- ordered GaTe₀.₅S₀.₅ (C2/m, no. 12), two-dimensional crystal, 1 ML: r2SCAN+D3(BJ) enthalpy of formation -0.54 eV atom⁻¹